## Cs4SnTe2Se2 (space group Pnma)
r²SCAN results
E_f: -1.18 eV per atom

## CrSi63 (space group P-43m)
r²SCAN results
E_f: 0.04 eV per atom